compound & symmetry & case & method & remark & result \\
\hline
cubic KRbInCuCl₆ & F4̄3m & 1 + 1 superlattice & GGA-PBEsol & - & volume 25 Å3/atom \\
trigonal Hg₅ZnSeSTe₄ & P3m1 & 1 + 1 superlattice & vdW-DF3-opt2 & - & formation energy per atom -0.1 eV/atom \\
tetragonal MnCoFe₂ & P4/mmm & 2 + 2 superlattice & PET-OMat-S (machine-learned potential) & - & formation energy per atom 0.0 eV/atom \\
MnP-type PdSn & - & - & GGA-PBEsol & - & formation energy per atom -0.6 eV/atom \\
tetragonal VCr₂ & I4/mmm & - & TM & - & calculated bandgap energy 0.0 eV \\
tetragonal RbAuC₂ & P4₂/mmc & - & GGA-PBEsol & - & electron effective mass m* 0.31 m_e \\
orthorhombic Co₄NiAg & Amm2 & - & r2SCAN meta-GGA & - & electronic DOS in a window of about ±0.4 eV centered on the Fermi energy 0.681 states/eV per atom; spin polarization near the Fermi level -61.35 %; maximum site-projected spin moment 2.005 Bohr magnetons \\
tetragonal CaCdO₂ & P4/mmm & 1 + 1 superlattice & r2SCAN meta-GGA & - & density 5.735 g/cc; average nearest-neighbor distance ⟨d_NN⟩ 2.369 Å; lattice parameter a 3.358 Å; c-axis lattice parameter 4.737 Å; average bond length from Cd to its 6 closest atoms 2.373 Å; average bond length from Ca to its 6 closest atoms 2.373 Å \\
trigonal Na₂Cu₂BrClI₂ & P3m1 & 1 + 1 superlattice & HSE06 hybrid DFT & - & directional harmonic mean hole mass ⟨1/m_h*⟩⁻¹ 0.695 m_e \\
tetragonal Pd₂Pt₂NiCu₃ & P4mm & 1 + 1 superlattice & GGA-PBEsol & - & magnetization M 0.2 μ_B/atom \\
hexagonal BaHOBr & P6₃mc & - & HSE06 hybrid DFT & - & formation energy per atom -2.2 eV/atom \\
tetragonal LaAlY₂Ag₄ & P4/nmm & 2 + 2 superlattice & mBEEF & - & electronic DOS in a window of about ±0.4 eV centered on the Fermi energy 0.643 states/eV per atom \\
GaTeSiAs & - & sheet, two layers, parallel, Te over Si & rev-vdW-DF2 & doubtful & E_vac − E_CBM 4.7 eV \\
hexagonal BaMg₃Ag₂ & P6/mmm & - & GGA-PBEsol & - & volume 25 Å3/atom \\
monoclinic Ca₂Mg₄Se₃S₃ & P2/c & 2 + 2 superlattice & HSE06 hybrid DFT & - & calculated bandgap energy 3.4 eV \\
tetragonal Li₂Nb₂FeRuPb₂ & P4̄m2 & 2 + 2 superlattice & GGA-PBEsol & - & volume 15 Å3/atom \\
trigonal Ru₆Co₄CuNi & P3m1 & 2 + 2 superlattice & GGA-PBEsol & - & magnetization M 0.6 μ_B/atom \\
C15 TaV2 & Fd-3m & - & vdW-DF3-opt1 & - & formation energy per atom -0.1 eV/atom \\
tetragonal TiTaCu & P4/nmm & - & r2SCAN meta-GGA & - & electronic DOS in a window of about ±0.4 eV centered on the Fermi energy 0.883 states/eV per atom \\
orthorhombic Cr₂Co₂AlGa & Aem2 & 2 + 2 superlattice & GGA-PBEsol & - & magnetization M 0.0 μ_B/atom \\
tetragonal FeRuNi₂Au₄ & P4mm & 2 + 2 superlattice & GGA-PBEsol & - & density 15.49 g/cc; average nearest-neighbor distance ⟨d_NN⟩ 2.580 Å; lattice parameter a 2.741 Å; c-axis lattice parameter 30.30 Å; average bond length from Fe to its 12 closest atoms 2.627 Å; average bond length from Ru to its 12 closest atoms 2.685 Å \\
orthorhombic SrNiPdGaSi & Pma2 & 2 + 2 superlattice & HSE06 hybrid DFT & - & volume 18 Å3/atom \\
SnHgSe₂ & - & two-dimensional (2D) nanosheet & r2SCAN+rVV10 & doubtful & E_vac − E_CBM 4.4 eV \\
orthorhombic MoWCr₁₀ & Pmmm & 1 + 1 superlattice & SevenNet-0 (machine-learned potential) & - & bulk modulus K 213 GPa \\